Computed values

## Fe3Ir8 [C2/m, No. 12]
MACE-MPA-0 (machine-learned potential) results
volume: 14 Å³/atom

## FeIr7 [I4/mmm, No. 139], Pt_Fe center, substituted fraction x = 1/4
DFT-PBEsol results
substitution energy: 0.7 eV

## Mn4FeGe3 [P-31m, No. 162], neutral Mn_i center, relative to the pure elements, supercell of 32 atoms
DFT-r2SCAN results
defect formation energy: 2.0 eV

## K2HfTaO6 [Fm-3m, No. 225], Ca_K center, substituted fraction x = 1/8
DFT-r2SCAN results
substitution energy: -4.4 eV